crystal & symmetry & system & functional & remark & result \\
\hline
MgSc$_{2}$Se$_{2}$S$_{2}$ & C2 & - & mTASK & - & hole conductivity effective mass (directional harmonic mean) 2.538 m0 \\
BaSr3O3 & Imm2 & -0.5% biaxial strain in the (001) plane & r2SCAN & - & hole conductivity effective mass (directional harmonic mean) 0.591 m0; strain energy per atom 0.176 meV atom⁻¹; average in-plane normal stress (+ tensile, − compressive) -0.162 GPa \\
C$_{4}$H$_{8}$N$_{10}$O$_{8}$ & P-1 & - & BLYP+D3 & doubtful & hole conductivity effective mass (directional harmonic mean) 3.734 m0 \\
Na$_{2}$AgTlF$_{6}$ & R3 & biaxially strained by -2% in the (11-20) plane & HSE06 & doubtful & hole conductivity effective mass (directional harmonic mean) 8.343 m0 \\
C$_{3}$H$_{9}$ClSn & P2$_{1}$/m & - & LDA & doubtful & hole conductivity effective mass (directional harmonic mean) 3.329 m0 \\
CsB$_{3}$S$_{5}$ & P1 & +1.5% strain applied along the [100] axis & PBEsol & - & hole conductivity effective mass (directional harmonic mean) 1.856 m0; strain energy per atom 0.808 meV atom⁻¹; axial stress under uniaxial loading (tensile positive) 0.778 GPa \\
Ba$_{2}$ZnO$_{3}$ & P-3m1 & - & LMBJ & - & hole conductivity effective mass (directional harmonic mean) 1.064 m0 \\
PbTi$_{2}$SiO$_{6}$ & Fm-3m & at p = 8 GPa & LAK & - & hole conductivity effective mass (directional harmonic mean) 0.427 m0 \\
Na2PdCl6 & R-3 & - & vdW-DF-cx & doubtful & hole conductivity effective mass (directional harmonic mean) 1.493 m0 \\
K$_{3}$NaAu$_{2}$As$_{2}$ & Pm & - & PBEsol & - & hole conductivity effective mass (directional harmonic mean) 1.077 m0 \\
NaHgSe & C2/m & +2% strain applied along the [001] axis & r2SCAN & - & hole conductivity effective mass (directional harmonic mean) 0.540 m0 \\
MgZnPbMnO6 & R3 & - & r2SCAN & doubtful & hole conductivity effective mass (directional harmonic mean) 2.266 m0 \\
Hf$_{3}$Si$_{3}$N$_{8}$ & R3 & biaxially strained by +4.5% in the (0001) plane & AM05 & doubtful & hole conductivity effective mass (directional harmonic mean) 2.105 m0 \\
KIF6 & R-3m & - & LDA & - & hole conductivity effective mass (directional harmonic mean) 3.301 m0 \\
SrCaF$_{4}$ & P4/mmm & - & r2SCAN & - & hole conductivity effective mass (directional harmonic mean) 3.443 m0 \\
K2NaLaF6 & I4/m & - & r2SCAN & doubtful & hole conductivity effective mass (directional harmonic mean) 3.728 m0 \\
octafluoronaphthalene (C$_{10}$F$_{8}$) & - & - & HSE06+D3(BJ) & doubtful & hole conductivity effective mass (directional harmonic mean) 8.813 m0 \\
BaSr$_{2}$AlO$_{4}$F & I4/mcm & biaxially strained by -2.4% in the (110) plane & PBEsol & - & hole conductivity effective mass (directional harmonic mean) 1.735 m0; strain energy per atom 11.22 meV atom⁻¹; average in-plane normal stress (+ tensile, − compressive) -5.342 GPa \\
V$_{2}$OH$_{2}$F$_{2}$ & C2/c & sheared by +3.6% between the [010] and [001] axes & optB88-vdW & doubtful & hole conductivity effective mass (directional harmonic mean) 4.081 m0 \\
NaAg$_{2}$TlSe$_{2}$ & P-3m1 & - & HSE06 & doubtful & hole conductivity effective mass (directional harmonic mean) 0.708 m0 \\
KRhSe$_{2}$ & R-3m & -2% strain applied along the [0001] axis & mBJ & - & hole conductivity effective mass (directional harmonic mean) 1.397 m0 \\
Sc$_{3}$In$_{2}$Ga$_{2}$N$_{7}$ & R3m & - & PBEsol & - & hole conductivity effective mass (directional harmonic mean) 0.675 m0 \\
C4H4O2 & P21 & at 1.5 GPa & HSE06+D3 & doubtful: two programs disagree under rVV10 & hole conductivity effective mass (directional harmonic mean) 2.467 m0 \\
wurtzite-derived ZnSiN$_{2}$ & - & - & r2SCAN & - & hole conductivity effective mass (directional harmonic mean) 1.177 m0 \\
NiPtO4 & P-3m1 & -3% uniaxial strain along [0001], other dimensions held & r2SCAN+SOC & - & hole conductivity effective mass (directional harmonic mean) 2.489 m0 \\
AsCl$_{5}$ & P6$_{3}$/mmc & - & MS0 & doubtful & hole conductivity effective mass (directional harmonic mean) 4.583 m0 \\
MgAg$_{2}$SiTe$_{4}$ & I-42m & [110] axis strained by -1.5%, remaining dimensions unchanged & N12 & - & hole conductivity effective mass (directional harmonic mean) 0.244 m0; strain energy per atom 1.625 meV atom⁻¹; axial stress under uniaxial loading (tensile positive) -1.019 GPa \\
PbTaNbV$_{2}$O$_{11}$ & R3m & under biaxial strain of +2% in the (0001) plane, other dimensions fixed & r2SCAN & doubtful & hole conductivity effective mass (directional harmonic mean) 2.167 m0 \\
Cd$_{3}$Hg$_{2}$Zn$_{3}$S$_{8}$ & P3m1 & - & r2SCAN & - & hole conductivity effective mass (directional harmonic mean) 0.402 m0 \\
CO$_{2}$ & C2/c & at p = 1.5 GPa & r2SCAN+D3(BJ) & - & hole conductivity effective mass (directional harmonic mean) 2.944 m0 \\
Sr$_{2}$GeS$_{3}$ & C2/c & same cell size and shape as Sr$_{2}$SnS$_{3}$ & HSE06 & - & hole conductivity effective mass (directional harmonic mean) 1.522 m0 \\
C$_{5}$H$_{4}$As$_{2}$O$_{3}$Se$_{2}$ & P-1 & at p = 2 GPa & LDA & - & hole conductivity effective mass (directional harmonic mean) 2.171 m0 \\